monoclinic hafnium dioxide (#14), N(O)–H(i), O sublattice position coordinated by 4 Hf atoms, mean separation 2.20 Å, total spin magnetization 1 μB (charge state -1), 0 μB (charge state -2), metastable state of the -1 defect / r²SCAN (remark: one charge is never the lowest (negative U); the pair isn't bound at some charges; such energies were too low in their lab check) / classical (Franck-Condon) emission energy for radiative electron capture at charge -1: 0.54 eV / optical ionization energy (vertical) for electron detrapping from charge -2: 3.94 eV